Relaxed structures from a DFT study of these cases:
- the reaction Ga(acnac)2* + F* + Hacnac(g) → Ga(acnac)3* + HF(g) (acnac = 4-iminopent-2-en-2-olate) at a top Ga atom (originally bonded to 3 F and 2 O) on fluorinated β-Ga2O3(010), with 11.6 F per nm²
- the reaction Ga(acnac)3* → Ga vacancy + Ga(acnac)3(g) (acnac = 4-iminopent-2-en-2-olate) at a top Ga atom (originally bonded to 3 F and 2 O) on fluorinated β-Ga2O3(010), with 11.6 F per nm²
- the reaction Ga* + 3 F* → Ga vacancy + GaF3(g) at a top Ga atom (originally bonded to 3 F and 2 O) on fluorinated β-Ga2O3(010), with 11.6 F per nm²
- the reaction Ga* + 3 F* + 3 Hacnac(g) → Ga vacancy + Ga(acnac)3(g) + 3 HF(g) (acnac = 4-iminopent-2-en-2-olate) at a top Ga atom (originally bonded to 3 F and 2 O) on fluorinated β-Ga2O3(010), with 11.6 F per nm²
- the vacancy left by removing a top Ga atom (originally bonded to 3 F and 2 O) and 3 F on fluorinated β-Ga2O3(010), with 11.6 F per nm²
- a top Ga atom (originally bonded to 3 F and 2 O) carrying 2 acnac (the surface has 2 F fewer; acnac = 4-iminopent-2-en-2-olate) on fluorinated β-Ga2O3(010), with 11.6 F per nm²
- a top Ga atom (originally bonded to 3 F and 2 O) carrying 3 acnac (the surface has 3 F fewer; acnac = 4-iminopent-2-en-2-olate) on fluorinated β-Ga2O3(010), with 11.6 F per nm²

They can include metastable forms and reference structures, such as a clean host or a free molecule. Learned potentials proposed many of the starting structures, and made any amorphous part.

A slab (C15F29Ga48H24N3O59), relaxed in r2SCAN+rVV10 with the first 48 atoms held:
178
Lattice="11.595 0 0 -2.9132 11.8541 0 0 0 30" pbc="T T F"
F 0.421 1.846 6.002
F 6.207 1.847 6.006
F 2.45 10.017 6.001
F 8.243 10.016 6
F 1.438 5.93 6.186
F 7.235 5.929 6.186
F 4.337 5.929 6.371
F 10.134 5.93 6.371
Ga 0.072 5.023 7.224
Ga 5.868 5.022 7.224
Ga 2.802 6.839 7.224
Ga 8.6 6.838 7.224
F 1.545 0.019 7.572
F 7.342 0.02 7.572
Ga 1.18 1.976 7.566
Ga 6.975 1.976 7.567
O 1.456 3.825 7.609
F 4.438 3.794 7.647
O 7.253 3.825 7.608
F 10.237 3.793 7.646
O 1.418 8.035 7.608
O 7.216 8.034 7.609
F -1.565 8.067 7.646
F 4.232 8.066 7.645
Ga 1.692 9.885 7.566
Ga 7.489 9.884 7.566
F 1.327 11.842 7.574
F 7.126 11.844 7.573
O 0.003 5.939 8.832
O 2.871 5.923 8.832
O 5.801 5.938 8.832
O 8.669 5.922 8.832
O 2.711 2.022 8.922
O 8.508 2.022 8.923
Ga 2.882 4.02 8.894
Ga 8.68 4.019 8.893
Ga -0.009 7.841 8.893
Ga 5.79 7.84 8.894
O 0.161 9.838 8.921
O 5.959 9.839 8.92
Ga 4.268 1.071 9.055
Ga 10.066 1.071 9.054
O 0.104 1.823 9.086
O 5.9 1.823 9.087
O 2.77 10.037 9.085
O 8.567 10.038 9.085
Ga -1.396 10.79 9.053
Ga 4.402 10.79 9.053
Ga 5.746 4.843 10.315
Ga -0.03 4.854 10.327
Ga 2.923 7.001 10.334
Ga 8.72 7.02 10.316
O 4.148 3.961 10.388
O 9.946 3.995 10.388
O -1.271 7.9 10.385
O 4.526 7.886 10.383
Ga 1.354 1.84 10.534
O 1.532 3.852 10.452
O 7.335 3.859 10.475
O 1.354 8.002 10.464
O 7.14 8.007 10.464
O 4.285 0.078 10.608
O 10.053 0.058 10.598
Ga 7.123 1.872 10.552
Ga 1.53 10.019 10.551
Ga 7.341 10 10.573
O -1.39 11.781 10.586
O 4.423 11.823 10.571
O 2.773 2.079 11.943
Ga 2.951 4.049 11.913
Ga 8.777 4.124 11.893
O 5.817 5.847 11.866
O 0.037 5.878 11.876
O 2.824 5.961 11.87
O 8.638 6.039 11.887
Ga -0.065 7.792 11.896
Ga 5.711 7.781 11.896
O 0.115 1.99 12
O 8.594 2.107 11.994
O 0.133 9.759 11.97
O 5.912 9.784 11.99
O 2.774 9.888 12.029
O 5.956 1.966 12.084
O 8.506 9.902 12.093
Ga -1.453 10.737 12.136
Ga 4.362 10.786 12.093
Ga 4.337 1.077 12.204
Ga 10.15 1.057 12.153
Ga 1.345 1.89 13.448
O 9.956 4.175 13.45
Ga 5.738 4.839 13.385
Ga 0.03 4.881 13.418
Ga 2.84 6.923 13.428
Ga 8.672 7.107 13.391
O 4.461 7.71 13.38
O -1.287 7.863 13.423
Ga 7.277 1.915 13.48
O 1.577 3.907 13.461
O 4.151 3.996 13.471
O 7.345 3.96 13.494
O 1.318 7.93 13.522
O 7.041 7.909 13.474
Ga 1.61 9.96 13.518
O 7.279 0.016 13.593
Ga 7.302 9.995 13.621
O -1.446 11.848 13.556
O 10.128 0.076 13.73
O 1.395 11.845 13.672
F -0.143 2.229 14.687
O 2.679 1.878 14.797
F 5.782 2.082 14.818
Ga 5.598 7.878 14.834
F 3.119 9.692 14.792
O 5.839 9.712 14.83
O 8.548 2.201 14.879
Ga 8.736 4.071 14.856
F 2.935 5.877 14.916
F 5.89 5.892 14.895
F 0.07 5.967 14.886
F 8.621 6.043 14.899
Ga -0.152 8.121 14.88
F 8.591 9.592 14.884
O 0.357 9.905 14.902
Ga -0.115 11.808 14.925
Ga 2.99 3.706 14.963
Ga 4.523 10.935 15.166
Ga 9.979 1.116 15.303
H -2.024 10.672 15.887
F 5.846 11.794 16.243
H 0.794 3.594 16.319
N -1.391 11.349 16.329
O 4.471 3.691 16.419
N 1.731 3.974 16.419
F 5.055 7.716 16.52
O 3.278 11.754 16.457
Ga 5.416 1.879 16.576
F 8.722 4.216 16.647
F -0.496 7.825 16.583
F 10.69 1.411 16.92
O 3.899 0.964 17.106
H 6.486 5.187 17.146
C 4.413 4.689 17.322
H 3.644 9.156 17.316
H 7.531 3.075 17.431
C 1.923 4.769 17.426
H 1.977 9.704 17.41
H 8.17 10.329 17.445
N 6.943 2.26 17.637
C -1.647 11.533 17.581
C 3.237 5.237 17.746
C 3.391 11.248 17.691
H 0.401 6.166 17.827
C 5.709 5.133 17.908
C 2.968 9.834 17.853
C 3.216 1.131 18.23
H -0.055 4.506 18.192
C 8.81 10.779 18.203
C 0.766 5.221 18.25
H 5.598 6.115 18.36
C 2.015 0.532 18.454
C 7.426 1.42 18.514
H 3.313 6.05 18.455
H 9.507 1.538 18.628
C 6.842 0.131 18.711
H 6.036 4.425 18.676
H -2.379 9.985 18.836
H 8.214 11.444 18.828
H 2.959 9.545 18.903
H 3.95 3.001 18.963
C 8.652 1.793 19.269
C 3.845 1.967 19.298
H 1.046 5.392 19.289
H 1.587 0.684 19.435
H 4.838 1.579 19.542
H 8.695 2.866 19.458
H 4.103 11.486 19.654
H 8.731 1.238 20.202
H 3.239 1.97 20.202

A slab (C15F29Ga48H24N3O59), relaxed in r2SCAN+rVV10 with the first 48 atoms held:
178
Lattice="11.595 0 0 -2.9132 11.8541 0 0 0 30" pbc="T T F"
F 0.421 1.846 6.002
F 6.207 1.847 6.006
F 2.45 10.017 6.001
F 8.243 10.016 6
F 1.438 5.93 6.186
F 7.235 5.929 6.186
F 4.337 5.929 6.371
F 10.134 5.93 6.371
Ga 0.072 5.023 7.224
Ga 5.868 5.022 7.224
Ga 2.802 6.839 7.224
Ga 8.6 6.838 7.224
F 1.545 0.019 7.572
F 7.342 0.02 7.572
Ga 1.18 1.976 7.566
Ga 6.975 1.976 7.567
O 1.456 3.825 7.609
F 4.438 3.794 7.647
O 7.253 3.825 7.608
F 10.237 3.793 7.646
O 1.418 8.035 7.608
O 7.216 8.034 7.609
F -1.565 8.067 7.646
F 4.232 8.066 7.645
Ga 1.692 9.885 7.566
Ga 7.489 9.884 7.566
F 1.327 11.842 7.574
F 7.126 11.844 7.573
O 0.003 5.939 8.832
O 2.871 5.923 8.832
O 5.801 5.938 8.832
O 8.669 5.922 8.832
O 2.711 2.022 8.922
O 8.508 2.022 8.923
Ga 2.882 4.02 8.894
Ga 8.68 4.019 8.893
Ga -0.009 7.841 8.893
Ga 5.79 7.84 8.894
O 0.161 9.838 8.921
O 5.959 9.839 8.92
Ga 4.268 1.071 9.055
Ga 10.066 1.071 9.054
O 0.104 1.823 9.086
O 5.9 1.823 9.087
O 2.77 10.037 9.085
O 8.567 10.038 9.085
Ga -1.396 10.79 9.053
Ga 4.402 10.79 9.053
Ga -0.038 4.84 10.314
Ga 5.75 4.859 10.33
Ga 2.915 7.016 10.318
Ga 8.719 7.003 10.325
O 4.153 3.967 10.383
O 9.945 3.967 10.382
O -1.279 7.889 10.374
O 4.53 7.881 10.384
O 1.534 3.844 10.47
O 7.324 3.854 10.476
O 1.343 8.01 10.453
O 7.149 8.004 10.474
Ga 1.52 10.024 10.543
O 4.281 0.082 10.609
O 10.05 0.059 10.586
Ga 1.341 1.846 10.555
Ga 7.108 1.87 10.575
Ga 7.353 10.002 10.576
O -1.384 11.796 10.594
O 4.412 11.821 10.565
Ga 2.981 4.07 11.902
Ga 8.756 4.072 11.889
O 5.816 5.842 11.898
O 0.036 5.871 11.852
O 2.809 5.984 11.858
O 8.627 5.988 11.878
Ga -0.086 7.793 11.88
Ga 5.716 7.779 11.898
O 0.105 9.772 11.95
O 2.778 2.096 11.999
O 8.555 2.087 12.007
O 5.921 9.779 11.984
O 2.763 9.863 12.026
Ga 10.13 1.079 12.119
O 0.137 1.959 12.06
O 5.931 1.974 12.101
O 8.536 9.946 12.083
Ga 4.354 10.767 12.063
Ga 4.333 1.061 12.219
Ga -1.439 10.806 12.187
O 9.985 4.073 13.4
Ga 5.744 4.809 13.425
Ga 0.002 4.884 13.384
Ga 2.841 7.005 13.377
Ga 8.641 7.03 13.393
O -1.337 7.818 13.368
O 4.46 7.797 13.385
Ga 1.43 1.903 13.506
O 1.532 3.873 13.498
O 7.356 3.932 13.538
O 4.087 4.114 13.475
O 1.278 7.941 13.472
O 7.053 7.911 13.472
Ga 1.53 9.945 13.476
O 1.541 0.055 13.647
Ga 7.166 1.887 13.581
Ga 7.355 9.974 13.605
O 4.339 11.828 13.57
O 10.122 0.054 13.664
O 1.362 11.81 13.653
F 0.023 5.997 14.827
Ga 5.618 7.891 14.845
F 8.676 9.61 14.828
O 0.249 9.847 14.836
F -0.034 2.125 14.886
F 5.746 2.149 14.866
O 8.547 2.121 14.901
Ga 8.824 3.988 14.852
F 5.908 5.934 14.886
F 2.831 6.002 14.896
F 8.601 5.958 14.896
Ga -0.257 8.086 14.85
F 3.014 9.725 14.89
O 5.947 9.737 14.883
O 2.956 1.982 14.97
Ga 2.843 3.951 14.976
Ga 4.501 10.797 15.074
Ga -0.055 11.732 15.074
Ga 10.018 1.086 15.188
H -2.071 10.823 15.934
H 0.54 3.876 16.236
O 4.276 4.043 16.293
O 4.411 0.057 16.446
Ga 4.425 2.013 16.373
N 1.5 4.176 16.373
N -1.431 11.449 16.429
F 9.517 4.09 16.481
F -0.745 7.793 16.516
F 4.94 7.757 16.47
F 4.615 11.737 16.527
F 10.257 0.457 16.788
H 1.985 9.234 17.029
H 6.258 5.316 17.247
H 6.655 2.828 17.447
C 4.177 4.86 17.356
H 0.342 9.718 17.388
H 8.37 9.948 17.352
C 1.689 4.875 17.45
N 5.958 2.1 17.556
C 1.816 11.272 17.565
O 3.034 2.018 17.69
C 1.375 9.856 17.692
C -1.643 11.37 17.72
C 2.991 5.302 17.855
C 5.47 5.234 17.995
H 0.213 6.279 17.988
H -0.334 4.616 18.11
C 8.944 10.35 18.183
C 0.519 5.27 18.289
C 6.288 1.162 18.402
H 5.378 6.188 18.509
C 2.626 11.819 18.53
H 8.33 0.749 18.687
C 2.682 1.377 18.746
H 5.754 4.47 18.725
H 3.042 5.986 18.692
H -2.111 9.526 18.661
H 1.514 9.51 18.715
C 1.899 0.238 18.77
H 8.264 10.782 18.917
C 7.54 1.303 19.204
H 7.853 2.344 19.284
H 0.774 5.289 19.349
H 2.885 11.17 19.355
H -1.282 11.744 19.759
C 3.097 2.013 20.044
H 4.184 2.12 20.057
H 2.68 3.022 20.088
H 7.422 0.876 20.2
H 2.777 1.449 20.918

A slab (C15F29Ga48H24N3O59), relaxed in r2SCAN+rVV10 with the first 48 atoms held:
178
Lattice="11.595 0 0 -2.9132 11.8541 0 0 0 30" pbc="T T F"
F 0.421 1.846 6.002
F 6.207 1.847 6.006
F 2.45 10.017 6.001
F 8.243 10.016 6
F 1.438 5.93 6.186
F 7.235 5.929 6.186
F 4.337 5.929 6.371
F 10.134 5.93 6.371
Ga 0.072 5.023 7.224
Ga 5.868 5.022 7.224
Ga 2.802 6.839 7.224
Ga 8.6 6.838 7.224
F 1.545 0.019 7.572
F 7.342 0.02 7.572
Ga 1.18 1.976 7.566
Ga 6.975 1.976 7.567
O 1.456 3.825 7.609
F 4.438 3.794 7.647
O 7.253 3.825 7.608
F 10.237 3.793 7.646
O 1.418 8.035 7.608
O 7.216 8.034 7.609
F -1.565 8.067 7.646
F 4.232 8.066 7.645
Ga 1.692 9.885 7.566
Ga 7.489 9.884 7.566
F 1.327 11.842 7.574
F 7.126 11.844 7.573
O 0.003 5.939 8.832
O 2.871 5.923 8.832
O 5.801 5.938 8.832
O 8.669 5.922 8.832
O 2.711 2.022 8.922
O 8.508 2.022 8.923
Ga 2.882 4.02 8.894
Ga 8.68 4.019 8.893
Ga -0.009 7.841 8.893
Ga 5.79 7.84 8.894
O 0.161 9.838 8.921
O 5.959 9.839 8.92
Ga 4.268 1.071 9.055
Ga 10.066 1.071 9.054
O 0.104 1.823 9.086
O 5.9 1.823 9.087
O 2.77 10.037 9.085
O 8.567 10.038 9.085
Ga -1.396 10.79 9.053
Ga 4.402 10.79 9.053
Ga 5.751 4.838 10.304
Ga -0.042 4.855 10.337
Ga 2.917 7.021 10.313
Ga 8.718 6.997 10.328
O 4.148 3.96 10.379
O 9.944 3.974 10.4
O -1.273 7.873 10.379
O 4.524 7.899 10.376
O 1.529 3.849 10.467
O 7.327 3.85 10.476
O 1.34 8.005 10.454
O 7.15 8.007 10.47
Ga 1.518 10.023 10.543
O 4.278 0.082 10.608
O 10.051 0.057 10.583
Ga 1.335 1.846 10.56
Ga 7.112 1.872 10.576
Ga 7.355 10.002 10.572
O -1.39 11.796 10.595
O 4.416 11.823 10.564
O 5.819 5.863 11.843
O 2.807 5.989 11.849
Ga 2.955 4.074 11.889
Ga 8.769 4.069 11.92
O 0.023 5.849 11.903
O 8.628 5.987 11.885
Ga -0.078 7.782 11.887
Ga 5.711 7.79 11.885
O 0.108 9.775 11.945
O 2.77 2.097 11.999
O 8.561 2.088 12.009
O 5.917 9.78 11.987
O 2.766 9.864 12.025
Ga 10.132 1.077 12.114
O 0.131 1.972 12.066
O 5.932 1.96 12.102
O 8.535 9.937 12.079
Ga 4.352 10.774 12.065
Ga 4.324 1.062 12.217
Ga -1.44 10.801 12.186
Ga 5.743 4.826 13.339
O 4.101 4.12 13.435
Ga 2.829 7.006 13.37
Ga 8.656 7.048 13.386
O 4.466 7.763 13.384
O -1.335 7.853 13.359
Ga 1.424 1.908 13.523
O 1.542 3.882 13.505
O 7.333 3.931 13.482
O 9.937 4.108 13.519
Ga -0.016 4.868 13.461
O 7.05 7.902 13.465
O 1.276 7.952 13.464
Ga 1.528 9.95 13.473
O 10.116 0.035 13.647
O 1.544 0.053 13.641
Ga 7.154 1.876 13.588
Ga 7.347 9.965 13.597
O 4.338 11.823 13.581
O 1.368 11.816 13.657
Ga 5.63 7.875 14.835
F 8.664 9.598 14.822
O 0.258 9.853 14.843
F -0.034 2.099 14.867
O 8.568 2.126 14.88
F 5.754 2.211 14.883
Ga 2.898 3.956 14.946
Ga 8.641 4.021 14.897
F 5.94 5.887 14.853
F 0.025 6.045 14.858
F 2.781 6.001 14.889
F 8.664 6.016 14.905
Ga -0.269 8.101 14.856
F 3.017 9.709 14.884
O 5.941 9.722 14.888
O 2.942 1.984 14.97
Ga 4.498 10.786 15.082
Ga -0.056 11.737 15.075
Ga 10.024 1.077 15.16
H -2.082 10.814 15.904
H 5.195 4.372 16.056
O 1.448 4.1 16.219
Ga 4.37 2.032 16.428
N 4.258 4.131 16.365
N -1.45 11.435 16.415
O 4.393 0.078 16.459
F 4.956 7.674 16.453
F -0.794 7.826 16.516
F 4.585 11.718 16.54
F 8.189 4.177 16.609
F 10.231 0.463 16.772
H 1.985 9.257 17.032
C 1.502 4.681 17.342
H 8.33 9.928 17.296
H 6.653 2.839 17.424
H 0.34 9.727 17.4
C 3.977 4.853 17.503
H -0.236 5.869 17.478
N 5.941 2.125 17.569
H 5.983 5.606 17.614
C 1.805 11.292 17.579
O 2.953 1.992 17.703
C 1.374 9.872 17.7
C -1.679 11.334 17.701
H -0.497 4.161 17.821
C 0.192 4.992 17.979
C 2.706 5.07 17.974
C 8.903 10.309 18.137
C 5.152 5.352 18.273
C 6.277 1.185 18.409
C 2.61 11.842 18.544
H -2.155 9.471 18.594
H 8.316 0.742 18.676
H 1.519 9.522 18.72
C 1.854 0.187 18.768
C 2.623 1.332 18.758
H 5.489 4.552 18.942
H 2.614 5.62 18.901
H 4.895 6.225 18.869
H 8.225 10.726 18.881
H 0.288 5.209 19.041
C 7.542 1.317 19.193
H 7.869 2.355 19.252
H 2.873 11.194 19.368
H -1.323 11.672 19.751
C 3.044 1.953 20.061
H 4.127 2.1 20.055
H 2.589 2.944 20.141
H 7.427 0.906 20.197
H 2.764 1.357 20.927

A slab (C15F29Ga48H24N3O59), relaxed in r2SCAN+rVV10 with the first 48 atoms held:
178
Lattice="11.595 0 0 -2.9132 11.8541 0 0 0 30" pbc="T T F"
F 0.421 1.846 6.002
F 6.207 1.847 6.006
F 2.45 10.017 6.001
F 8.243 10.016 6
F 1.438 5.93 6.186
F 7.235 5.929 6.186
F 4.337 5.929 6.371
F 10.134 5.93 6.371
Ga 0.072 5.023 7.224
Ga 5.868 5.022 7.224
Ga 2.802 6.839 7.224
Ga 8.6 6.838 7.224
F 1.545 0.019 7.572
F 7.342 0.02 7.572
Ga 1.18 1.976 7.566
Ga 6.975 1.976 7.567
O 1.456 3.825 7.609
F 4.438 3.794 7.647
O 7.253 3.825 7.608
F 10.237 3.793 7.646
O 1.418 8.035 7.608
O 7.216 8.034 7.609
F -1.565 8.067 7.646
F 4.232 8.066 7.645
Ga 1.692 9.885 7.566
Ga 7.489 9.884 7.566
F 1.327 11.842 7.574
F 7.126 11.844 7.573
O 0.003 5.939 8.832
O 2.871 5.923 8.832
O 5.801 5.938 8.832
O 8.669 5.922 8.832
O 2.711 2.022 8.922
O 8.508 2.022 8.923
Ga 2.882 4.02 8.894
Ga 8.68 4.019 8.893
Ga -0.009 7.841 8.893
Ga 5.79 7.84 8.894
O 0.161 9.838 8.921
O 5.959 9.839 8.92
Ga 4.268 1.071 9.055
Ga 10.066 1.071 9.054
O 0.104 1.823 9.086
O 5.9 1.823 9.087
O 2.77 10.037 9.085
O 8.567 10.038 9.085
Ga -1.396 10.79 9.053
Ga 4.402 10.79 9.053
Ga -0.043 4.845 10.321
Ga 5.747 4.85 10.328
Ga 2.914 7.014 10.319
Ga 8.721 7.004 10.326
O 4.145 3.96 10.381
O 9.942 3.975 10.387
O -1.275 7.896 10.373
O 4.528 7.879 10.388
O 1.529 3.843 10.473
O 7.328 3.861 10.468
O 1.349 8.019 10.458
O 7.141 7.994 10.469
Ga 1.522 10.032 10.547
O 10.054 0.049 10.574
O 4.268 0.088 10.618
Ga 1.34 1.848 10.558
Ga 7.115 1.873 10.572
Ga 7.348 9.99 10.563
O -1.391 11.799 10.59
O 4.421 11.818 10.567
Ga 2.967 4.065 11.897
Ga 8.755 4.087 11.902
O 5.802 5.817 11.905
O 0.053 5.885 11.855
O 2.819 5.98 11.859
O 8.643 6.012 11.889
Ga 5.713 7.749 11.9
Ga -0.082 7.801 11.879
O 2.758 2.094 12.033
O 8.553 2.091 12.001
O 0.11 9.778 11.97
O 5.922 9.772 11.985
O 2.767 9.895 12.033
Ga 10.112 1.088 12.087
O 0.116 1.978 12.054
O 5.93 1.974 12.066
O 8.532 9.914 12.062
Ga 4.369 10.783 12.081
Ga 4.334 1.078 12.228
Ga -1.455 10.793 12.166
O 4.114 4.061 13.443
O 10.024 4.085 13.396
Ga 5.781 4.749 13.427
Ga 0.027 4.917 13.402
Ga 2.85 6.999 13.375
Ga 8.647 7.046 13.414
O -1.314 7.808 13.386
O 4.455 7.812 13.39
Ga 1.35 1.92 13.516
O 1.551 3.903 13.528
O 7.433 3.972 13.494
O 1.295 7.943 13.471
O 7.034 7.894 13.465
Ga 1.568 9.961 13.489
O 1.516 0.049 13.613
O 10.128 0.038 13.615
Ga 7.125 1.902 13.602
Ga 7.304 9.957 13.558
O 4.359 11.834 13.592
O 1.344 11.842 13.689
F 5.793 2.244 14.761
Ga 5.621 7.898 14.846
Ga -0.212 8.094 14.846
F 8.615 9.531 14.774
F -0.108 2.11 14.926
O 8.537 2.14 14.916
Ga 8.874 3.991 14.856
F 5.884 5.919 14.85
F 0.097 6.004 14.872
F 2.872 5.979 14.891
F 8.613 5.961 14.919
F 3.019 9.726 14.902
O 0.349 9.841 14.895
O 5.917 9.76 14.886
Ga 2.983 3.945 14.951
Ga -0.087 11.693 15.028
Ga 9.953 1.065 15.117
O 2.574 1.99 15.082
Ga 4.476 10.83 15.124
H -2.418 10.918 15.818
O 4.384 4.008 16.284
N -1.561 11.203 16.287
H 0.756 3.962 16.395
F 9.732 4.085 16.414
F 5.087 7.711 16.516
F -0.795 7.824 16.487
N 1.757 4.071 16.562
F 4.41 11.716 16.62
F 10.228 0.271 16.663
O 3.683 0.468 16.784
Ga 2.444 2.03 16.987
H 6.444 5.418 17.098
C 4.42 4.822 17.274
H 8.225 9.714 17.315
H 0.036 1.171 17.389
H 0.384 6.441 17.417
C -1.414 10.592 17.426
C 1.988 5.051 17.48
C 3.276 5.415 17.827
N 0.795 1.65 17.87
C 5.767 5.045 17.867
C 0.833 11.506 17.855
C 9.064 9.785 18.003
H 2.924 11.241 18.026
C 0.808 5.702 18.106
H 6.152 4.077 18.201
H 9.425 8.784 18.241
C -0.204 10.693 18.184
H 0.013 4.976 18.286
O 3.372 2.49 18.579
H 3.412 6.171 18.586
C 2.089 11.592 18.636
H 5.743 5.751 18.694
H 5.216 0.785 18.861
H 8.727 10.253 18.934
H 10.079 2.815 19.021
H 1.074 6.205 19.034
H 10.201 1.071 19.133
C 0.479 2.113 19.057
H -0.114 10.076 19.068
C 10.645 2.001 19.489
H 2.028 11.01 19.554
C 2.777 2.826 19.676
C 1.419 2.718 19.921
H 4.228 4.22 20.343
H 10.539 2.078 20.569
C 3.701 3.345 20.731
H 4.457 2.587 20.946
H 1.058 3.059 20.881
H 3.179 3.608 21.648

A slab (C15F29Ga48H24N3O59), relaxed in r2SCAN+rVV10 with the first 48 atoms held:
178
Lattice="11.595 0 0 -2.9132 11.8541 0 0 0 30" pbc="T T F"
F 0.421 1.846 6.002
F 6.207 1.847 6.006
F 2.45 10.017 6.001
F 8.243 10.016 6
F 1.438 5.93 6.186
F 7.235 5.929 6.186
F 4.337 5.929 6.371
F 10.134 5.93 6.371
Ga 0.072 5.023 7.224
Ga 5.868 5.022 7.224
Ga 2.802 6.839 7.224
Ga 8.6 6.838 7.224
F 1.545 0.019 7.572
F 7.342 0.02 7.572
Ga 1.18 1.976 7.566
Ga 6.975 1.976 7.567
O 1.456 3.825 7.609
F 4.438 3.794 7.647
O 7.253 3.825 7.608
F 10.237 3.793 7.646
O 1.418 8.035 7.608
O 7.216 8.034 7.609
F -1.565 8.067 7.646
F 4.232 8.066 7.645
Ga 1.692 9.885 7.566
Ga 7.489 9.884 7.566
F 1.327 11.842 7.574
F 7.126 11.844 7.573
O 0.003 5.939 8.832
O 2.871 5.923 8.832
O 5.801 5.938 8.832
O 8.669 5.922 8.832
O 2.711 2.022 8.922
O 8.508 2.022 8.923
Ga 2.882 4.02 8.894
Ga 8.68 4.019 8.893
Ga -0.009 7.841 8.893
Ga 5.79 7.84 8.894
O 0.161 9.838 8.921
O 5.959 9.839 8.92
Ga 4.268 1.071 9.055
Ga 10.066 1.071 9.054
O 0.104 1.823 9.086
O 5.9 1.823 9.087
O 2.77 10.037 9.085
O 8.567 10.038 9.085
Ga -1.396 10.79 9.053
Ga 4.402 10.79 9.053
Ga -0.039 4.853 10.33
Ga 5.748 4.851 10.323
Ga 2.915 7.008 10.327
Ga 8.721 7.006 10.324
O 4.144 3.967 10.384
O 9.948 3.976 10.387
O -1.272 7.888 10.377
O 4.524 7.881 10.386
Ga 1.345 1.845 10.547
O 1.531 3.846 10.471
O 7.329 3.862 10.467
O 1.348 8.012 10.463
O 7.143 7.995 10.472
Ga 1.525 10.021 10.55
O 10.051 0.044 10.566
O 4.27 0.079 10.606
Ga 7.119 1.874 10.567
Ga 7.352 9.987 10.572
O -1.394 11.794 10.597
O 4.418 11.818 10.568
Ga 2.962 4.071 11.907
Ga 8.77 4.084 11.901
O 5.812 5.843 11.887
O 0.053 5.88 11.874
O 2.823 5.984 11.875
O 8.643 6.004 11.883
Ga -0.083 7.797 11.891
Ga 5.703 7.773 11.903
O 0.111 1.984 12.04
O 2.763 2.091 12.012
O 8.556 2.096 11.994
O 0.11 9.775 11.966
O 5.916 9.762 11.983
O 2.76 9.891 12.047
Ga 10.112 1.085 12.072
O 5.934 1.977 12.067
O 8.534 9.91 12.074
Ga 4.365 10.775 12.079
Ga 4.338 1.075 12.197
Ga -1.453 10.791 12.188
O 4.148 4.023 13.428
O 10.032 4.088 13.418
Ga 5.784 4.784 13.393
Ga 0.05 4.909 13.429
Ga 2.837 6.991 13.405
Ga 8.652 7.035 13.402
O -1.328 7.827 13.385
O 4.457 7.786 13.408
Ga 1.36 1.923 13.472
O 1.575 3.896 13.522
O 7.425 3.973 13.484
O 7.056 7.909 13.498
O 1.291 7.954 13.502
Ga 1.533 9.962 13.495
O 10.105 0.025 13.577
O 1.529 0.061 13.625
Ga 7.132 1.898 13.584
Ga 7.339 9.954 13.6
O 4.348 11.835 13.584
O 4.266 0.001 13.66
F 5.836 2.254 14.81
Ga 8.846 3.998 14.844
F 8.663 9.681 14.83
F -0.138 2.053 14.936
O 8.544 2.14 14.889
F 2.878 5.926 14.89
F 5.904 5.899 14.862
F 0.07 6.024 14.871
F 8.627 5.963 14.911
Ga 5.625 7.887 14.859
Ga -0.255 8.111 14.871
F 2.984 9.747 14.937
O 5.895 9.749 14.878
O 0.253 9.871 14.862
Ga 3.064 3.878 14.988
Ga -0.029 11.754 15.035
Ga 9.894 0.992 15.103
O 2.489 1.998 15.103
Ga 4.46 10.83 15.117
H 5.301 3.444 16.147
H -2.389 11.56 16.084
N 4.427 3.925 16.349
O 1.727 4.062 16.438
O 4.189 0.067 16.52
F 9.453 4.082 16.521
F 5.079 7.693 16.527
F -0.81 7.826 16.513
N -1.472 11.761 16.482
F 4.517 11.826 16.545
F 10.189 0.07 16.556
Ga 1.524 1.995 16.75
H 8.765 9.515 17.123
H 10.686 2.793 17.196
H -0.024 5.789 17.292
C 4.384 4.679 17.41
C 1.925 4.939 17.427
C -1.27 10.874 17.512
N -0.125 2.325 17.648
C 1.173 11.24 17.587
H 2.966 10.14 17.839
H 6.436 4.263 17.886
C 3.174 5.282 17.859
H 5.944 5.966 17.964
C -2.437 10.077 17.975
C 0.693 5.483 18.054
C -0.031 10.7 18.082
C 5.635 4.939 18.182
O 2.581 1.985 18.314
H 8.354 10.737 18.307
C 2.43 10.951 18.343
H 3.091 11.814 18.319
H 0.213 4.702 18.651
H 3.25 6.008 18.657
H 0.921 6.329 18.7
H -2.156 9.386 18.765
C -0.329 1.966 18.892
H 0.04 10.024 18.923
H 9.306 1.19 18.985
H 9.376 2.943 19.048
H 5.463 4.863 19.257
C 9.862 2.034 19.406
H 2.221 10.635 19.364
C 2.071 1.655 19.457
C 0.718 1.545 19.743
H 3.805 0.685 20.205
C 3.089 1.442 20.532
H 9.815 1.989 20.492
H 0.448 1.241 20.744
H 3.647 2.371 20.673
H 2.64 1.143 21.476
